compound & symmetry & functional & V/N [A^3/atom] \\
\hline
La2Th4Tc9Os3 & R-3m & DFT-PBE & 19.5 \\